W2S3Se (Cm), sheet, 1 layer
functional: DFT (PBE)
CBM depth below vacuum: 3.62 eV